Calculated properties

a wurtzite-type Al0.67Sc0.33N(0001) capacitor with Ti-terminated TiN(111) electrodes at zero bias (8 cation planes thick, ordered alloy with zigzag chains of the rarer cation, rock-salt TiN strained to fit the film, abrupt single-domain model, with Mo in place of the metal of the electrode's first plane at its top interface, polarized away from the top interface, at the interface that the polarization points toward) was studied in r2SCAN+rVV10 (remark: not checked against measurements; the electrode is strained by up to 5.6%; an electrode reconstructed), where its areal density of Sc(film)–Ti(electrode) contacts equals 25.3 per nm², its d_min(Sc_film–Ti_electrode) equals 2.78 Å, its mean contact distance between the film's scandium and the electrode's titanium atoms equals 3.66 Å, its areal density of Al(film)–Ti(electrode) contacts equals 21.7 per nm², its d_min(Al_film–Ti_electrode) equals 2.95 Å and its mean contact distance between the film's aluminum and the electrode's titanium atoms equals 2.98 Å.

The (V_Ge + V_Ge) complex in zinc-blende Si0.5Ge0.5 (F-43m) (chemically ordered alloy, total spin moment of 1 μ_B in the -1 charge state and 0 μ_B in the -2 charge state) was studied in HISS (remark: the same atoms are lower as another defect; such values missed their lab check), where its vertical emission energy for radiative capture of an electron by the defect in charge state -1 equals 0.16 eV, its vertical excitation energy from the defect level to the CBM, initial charge state -2 equals 0.67 eV, its vertical photoluminescence energy for hole capture at charge -2 equals 0.68 eV and its vertical optical ionization energy, hole to the valence band, initial charge state -1 equals 1.19 eV.

Within r2SCAN, La_Nb in niobium (Im-3m) (remark: not checked against measurements) is found to have a heat of solution of La from bulk lanthanum of 1.81 eV.

Zr on Al's site next to interstitial N in wurtzite AlN (P63mc) (charge +1, C1 but nearly Cs symmetry, local vibrational mode: the only one, mainly a stretch of N-N) was studied in RPBE at r2SCAN's lattice (remark: the structure changed as it relaxed), where its wave number within the harmonic approximation equals 1262 cm^-1.

Within TASK on r2SCAN geometries, AlAs (F-43m) with S replacing 1.56% of the As atoms (3.4×10²⁰ cm⁻³) (non-SOC calculation, ordered array of neutral impurities, host at its undoped r2SCAN lattice constants) (remark: not checked against measurements) is found to have a height of the Fermi level above the conduction band bottom for rigid-band doping of the pure crystal to the same free-electron density of 0.231 eV and a density of states at the Fermi energy for a rigid-band model of the pristine host with equal electron density of 2.4e+21 per eV per cm³.

The band of the bend of OH bonded to Hf and Si (the lower in wavenumber of 2 such; one mode per cell) at the reacting site before the step Hf-O-H* + TiCl4 → Hf-O-TiCl3* + HCl (earlier: HfCl4 binds at O-H and loses Cl as HCl, then H2O replaces the grafted group's Cl with OH, releasing HCl (three times)) on α-cristobalite SiO2(101) with 4.9 single silanols per nm² (1.6 nm² cell) was studied in r2SCAN+rVV10 (remark: less sure, as it couples to atoms that were held), where its weight of the assigned motion in the band equals 62 %.

Cr_Al in sapphire (alumina) (charge -1, spin 2, about C1 symmetry, nucleus: Al with 6 O at 1.86 to 1.99 Å, 3.46 Å from the atom with the most spin) was studied in r2SCAN on HSE06 geometries, where its e²qQ/h of ²⁷Al equals -3.99 MHz and its net unpaired spin inside the atomic Voronoi polyhedron equals 0.003 electrons.

Within r2SCAN, an interstitial C atom close to the interface between SiO2 and 4H-SiC(1-100) (d = 1.1 Å into a-SiO2 (interface 1), coordination 1 C + 1 O for charge +2 and 1 O for charge -2) (remark: one site in one model; includes a wider rearrangement of the stack; its rebonding leaves an atom further out short of a bond; the same calculation in HSE06 missed its lab check) is found to have an ε(+1/0) − E_VBM, 4H-SiC of 1.15 eV and an ε(0/-1) − E_VBM, 4H-SiC of 2.33 eV.

Within r2SCAN + Landauer transport, the C-decorated Σ3(112)/[1-10] STGB in fcc-Ir (interstitial impurity, 2.76 impurity atoms per nm²) (remark: this method missed its lab check on pure metals' clean boundaries; may not be converged) is found to have an increase in resistance-area product over the clean boundary of -0.024 fΩ m², an area-specific resistance of 0.550 fΩ m², a R̄ of 52.4 % and a G/A (Landauer) of 0.9520 ×10¹⁵ S/m².

Within harmonic transition-state theory on rev-vdW-DF2, the reaction NiCl* + H* → Ni* + HCl* on Al-terminated NiAl(100) (remark: this method missed its lab check on barriers; freeing the products takes more than this barrier; the path's real top is probably higher; only an estimate, as no saddle converged; a reactant or product has no intact minimum) is found to have a log10(kf/s⁻¹) at 200 °C, per site at unit coverages of -10.5, a log10(kf/s⁻¹) at 300 °C, per site at unit coverages of -6.2 and a log10(kf/s⁻¹) at 400 °C, per site at unit coverages of -3.2.

An O atom (of a hydroxyl; neighbours In at 2.15 Å (which has 6 O), In at 2.19 Å (5 O), Zn at 2.42 Å (5 O); H at 0.985 Å; 0.98 Å from the defect) at interstitial H (charge +1; as a hydroxyl; nearest metals In at 2.4 Å, In at 2.6 Å, Ga at 2.6 Å, Ga at 2.6 Å and Zn at 2.7 Å) in amorphous In-Ga-Zn oxide (In:Ga:Zn = 3:2:1) was studied in r2SCAN with half a core hole (remark: such values missed their lab check; a learned potential made the glass), where its O K-edge XAS onset shift vs. the same atom in the defect-free structure equals 1.56 eV and its O K-edge XAS centroid shift vs. the same atom in the defect-free structure equals 1.00 eV.

The removal of one surface atom as GeF(g) on Ge(100)-(2×1) passivated with one H per dimer atom, in which 6.3 H/nm² have been swapped for F (A = 1.28 nm² per surface cell) was studied in rev-vdW-DF2//r2SCAN+rVV10 (remark: not checked against measurements; an upper bound), where its energy of removal at the most favourable site found, using surface ligands where any are needed equals 3.49 eV.

Within r2SCAN+rVV10, the etch step H(g) → H (on the site's neighbour Si), with the surface's Si-Si parted (the first reaction of H• near the Sn-Si back bond of (*Si)2(*SiH)SnH; Sn in place of the reacting Si atom) on Si(100)-(2×1):H with one H per dimer atom (1.18 nm² slab model) (remark: not checked against measurements) is found to have a ΔE_rxn from isolated reactants to product of -1.02 eV.

Within rev-vdW-DF2, Ir-doped stepped Rh(211) (one dopant atom on the Rh site 2.2 Å below the surface) is found to have a height h of Ir above the top atoms of the bare surface of -2.22 Å, an off-center displacement of Ir of 0.02 Å, a shortest Ir–Rh distance of 2.60 Å, an atoms-in-molecules (AIM) charge of iridium of -0.07 e and a maximal displacement magnitude among host atoms of 0.01 Å.

Within HSE06, Pt on Pb's site in tetragonal PbTiO3 (P4mm) is found to have a ZPL of the conduction-band-to-defect transition (initial charge state +1) of 2.89 eV, a structural relaxation energy after a defect of charge +1 captures an electron of 0.98 eV, an average vibrational quantum for electron capture by a centre of charge +1 of 71 meV, a Huang–Rhys factor S (lower bound, electron capture, q = +1) of 13.9, a classical barrier for nonradiative electron capture in the +1 charge state of 0.93 eV and an emission peak energy for radiative electron capture in charge state +1 of 1.91 eV.

SiH2I2* on Si-terminated Mo3Si(110) precovered by CO* at 3.0 nm⁻² (lateral cell area: 1.35 nm²) was studied in optB88-vdW//rev-vdW-DF2 (remark: the same calculation in rev-vdW-DF2 missed its lab check on clean surfaces; it may split as it lands; an adsorbed state may be short-lived), where its change in adsorption energy relative to the clean surface (positive = weaker binding) equals 0.05 eV.

Within harmonic transition-state theory on RPBE//rev-vdW-DF2, the reaction CH3CH2I* → CH2CH2I* + H* on Mo(110) precovered with 10.7 F per nm² (1.12 nm² cell) (remark: the layer rearranges into a higher form than its reference, and a lower one may exist; an adsorbed state may be short-lived; the layer has a lower arrangement that the search missed; the barrier may be too high, as the path starts above the reactants' lowest state) is found to have a lg(k_rev/s⁻¹) at 300 °C, site-normalised, unit coverages of 4.1.

gaseous GeFCl3 (name: trichlorofluorogermane) was studied in binary-encounter-Bethe (BEB) theory on G0W0 levels//ωB97X-D3(BJ) (remark: this method missed its lab check), where its peak electron-impact total ionization cross section (TICS) equals 13.1 Å².

Within PBEsol, diffusion of the pair of substitutional Mg and a vacancy on Al sites along the coincidence interface of Al3Sc(111) with O-terminated α-quartz SiO2(0001) (coincidence-site match of 3:4 surface cells, θ = 30°, SiO2 strain 1.7%, 1.7%) (remark: the same calculation in r2SCAN missed its lab check; an idealized interface; a lower structure may exist) is found to have a segregation energy relative to the same defect in bulk Al3Sc (negative = favourable) of -3.01 eV.

Within PBEsol, the band of the bend of OH bonded to two Hf (the 3rd highest in wavenumber of 4 such; 3 modes per cell) at the reacting site after the step O-H* + MoO2Cl2 → O-MoO2Cl* + HCl on hydroxylated monoclinic HfO2(001) (bridging OH density 7.6 nm⁻²) (A_cell = 1.1 nm²) (remark: not checked against measurements; the product may have lower forms; rough, from few k-points) is found to have a per-cell infrared absorption intensity summed over x and y in the surface plane of 950 km/mol.

Within HSE06, C_O-H complex near the a-Al2O3/a-In3GaZn2O8 interface (depth in a-Al2O3 = 0.3 Å, relative to interface 1) (remark: one site in one model; shallow levels aren't counted; the passivant doesn't stay bonded at the defect; includes a wider rearrangement of the stack) is found to have a stable charge state q at EF = EV (amorphous In3GaZn2O8) of 7 e and a q at EF = E_CBM of amorphous In3GaZn2O8 of 5 e.

Within HSE06 ΔSCF, an O atom (bonded to 2 Si at 1.64 to 1.65 Å with an angle of 167°; 2.6 Å into the amorphous SiO2 from the Si0.5Ge0.5/SiO2 interface at the channel's lower face) in a stack of HfO2/SiO2 on Si0.5Ge0.5(001) strained to Si (remark: atoms' shifts narrowly missed their lab check; one small model of the interface; the alloy is an ordered stand-in) is found to have an O 1s BE shift (vs. mean line inside the a-SiO2 on top of the channel) of 0.15 eV.

Within r2SCAN+rVV10, the band of the symmetric Co-O stretch of O bonded to three Co and Mo (mixed with the Mo-O stretch of O bonded to three Co and Mo; one mode per cell) at the reacting site after the step MoOCl4 → MoOCl3* + Cl* on Co(0001) (clean) (A_cell = 0.8 nm²) (remark: not checked against measurements; the product may have lower forms) is found to have an IR intensity per cell with the field normal to the surface of 0.7 km/mol.

One Kr atom in HfAl2O5 in the amorphous state was studied in PBE0-D3(BJ) on r2SCAN+rVV10 geometries (remark: not checked against measurements; a learned potential made the glass; in some cells one of the path's saddles is unconfirmed, so the barrier may be too low, or a lower path may be missing, or counted from a lower form of the glass), where its median Ea for diffusion (highest transition state on the easiest route through the glass vs. the most stable site, n = 5 cells) equals 4.08 eV.

Within r2SCAN+rVV10//rev-vdW-DF2, the SiH2Cl2* → SiH2Cl* + Cl* elementary reaction on Si-terminated CoSi2 ((111) facet) with 4.0 cyclopentadienyl groups per nm² preadsorbed (lateral cell area: 1.49 nm²) (remark: the same calculation in rev-vdW-DF2 missed its lab check on clean surfaces' barriers; the layer has a lower arrangement that the search missed; the barrier may be too low, as DFT didn't follow the whole path) is found to have an activation energy from the adsorbed reactant of 1.82 eV and an Ea,app (from the gas-phase reactant) of 1.38 eV.

A Si atom (bonded to 1 H at 1.42 Å and 3 O at 1.61 to 1.66 Å; bonded to the added H; 1.1 Å into the amorphous SiO2 from the interface) at an O vacancy with added 2 H (charge 0; 0.3 Å into the amorphous SiO2 from the interface) in a stack of orthorhombic Hf0.5Zr0.5O2(100) on amorphous SiO2 was studied in PBEsol ΔSCF on HSE06 geometries (remark: atoms' shifts narrowly missed their lab check; one small model of the interface; the alloy is an ordered stand-in; atoms move off their sites; the frozen core made Si's shifts 12% too large in test molecules), where its Si 2p core-level shift relative to the same atom in the defect-free structure equals -0.43 eV, its Si 2p ΔBE, initial-state part (with defect minus without, same atom) equals -0.39 eV and its final-state component of the Si 2p CLS vs. the same atom in the defect-free cell equals -0.04 eV.

Sb_Y in C-type yttrium oxide (charge -3, spin 1/2, on the Y site with 6 O at a mean 2.28 Å, about C2 symmetry, nucleus: O with 3 Y at 2.12 to 2.19 Å, 3.32 Å from the atom with the most spin, mean of 2 alike) was studied in HSE06 (remark: this charge is never the stable one), where its ¹⁷O A-tensor eigenvalue of smallest magnitude equals -2.71 MHz, its ¹⁷O A-tensor eigenvalue of intermediate magnitude equals -2.88 MHz, its largest-magnitude principal value of the ¹⁷O hyperfine tensor equals -5.35 MHz and its core correction A1c to the ¹⁷O Fermi-contact hyperfine coupling equals 0.47 MHz.

Within r2SCAN, an O atom (of a hydroxyl; neighbours Ga at 2.00 Å (which has 4 O), Zn at 2.01 Å (4 O), Ga at 2.19 Å (3 O); H at 1.008 Å; 1.01 Å from the defect) at interstitial H (charge -1; as a hydroxyl; nearest metals Ga at 2.5 Å, Zn at 2.5 Å, Ga at 2.5 Å, Ga at 2.7 Å and Ga at 2.8 Å) in amorphous Ga-Zn-O with Ga:Zn = 2:1 (remark: such values missed their lab check; a learned potential made the glass; metals trap two of the electrons; the sign means little, as η is near 1) is found to have a C_Q (e²qQ/h) of ¹⁷O of 4.02 MHz and an electric-field-gradient (EFG) asymmetry η of 0.88.

Within HSE06, Al on Si's site next to Si on N's site in beta-Si3N4 (P63/m) (in its lowest form at each charge) (remark: the pair may not be bound; not checked against measurements) is found to have a variation in defect formation energy with Fermi level at the top of the valence band, charge state -2, isotropic volume change of -1.5% of 348 meV, a variation in defect formation energy with Fermi level at the top of the valence band, charge state -2, isotropic volume change of +1.5% of -361 meV, a ΔE_form (-2% biaxial strain, (001) plane, q = -2, EF at VBM) of 404 meV, a ΔE_form (+2% biaxial strain, (001) plane, q = -2, EF at VBM) of -544 meV, a change in defect formation energy at -1% strain under uniaxial stress along [100] for charge state -2, most favorable orientation, Fermi level at the VBM of -37 meV and a change in defect formation energy at +1% strain under uniaxial stress along [100] for charge state -2, most favorable orientation, Fermi level at the VBM of -178 meV.

Re_B in c-boron nitride was studied in DD-RSH-CAM (remark: this charge state isn't settled), where its nearest-neighbor Re-N distance (charge state +2) equals 1.82 Å, its Δr(Re) from the lattice site, q = +2 equals 0.03 Å, its nearest-neighbor Re-N distance (charge state +1) equals 1.84 Å, its Δr(Re) from the lattice site, q = +1 equals 0.02 Å, its nearest-neighbor Re-N distance (charge state 0) equals 1.87 Å and its Δr(Re) from the lattice site, q = 0 equals 0.01 Å.

An O atom (bonded to 2 Ga and 1 Zn at 1.83 to 1.91 Å) in amorphous Ga-Zn-O with Ga:Zn = 1:1 (defect-free quenched configuration #8) was studied in r2SCAN with semicore states (remark: such values missed their lab check; a learned potential made the glass), where its C_Q (e²qQ/h) of ¹⁷O equals 4.39 MHz.

Within r2SCAN, an N vacancy near the interface of Si3N4 on the polar faces of GaN (depth 1.2 Å in a-Si3N4 from interface 1 with the Ga face (0001) of GaN) (remark: one site in one model; the same calculation in HSE06 missed its lab check) is found to have a (+1/0) charge transition level above the VBM of GaN of 2.13 eV and a (0/-1) charge transition level above the VBM of GaN of 2.31 eV.